DFT results

α-cristobalite SiO$_{2}$(101) slab with single (Q3) silanols at a coverage of 4.9 nm⁻², surface O atom (bonded to H and Si, and to Hf of the adsorbate; level with the adsorbate-free surface's top heavy atom) beside the adsorbed product of the step O-HfI3* + NH3 → O-HfI2(NH2)* + HI (earlier: HfI4 binds at O-H and loses I as HI), at a coverage of 0.61/nm²
functional: PBEsol ΔSCF on r²SCAN+rVV10 geometries
remark: its lab check passed, but had no case like this; the product may have lower forms
O 1s core ionization energy (relative to the vacuum level of the surface with no adsorbate, calibrated using one experimental peak): 539.30 eV
O 1s core-level shift with respect to the substrate line: 1.36 eV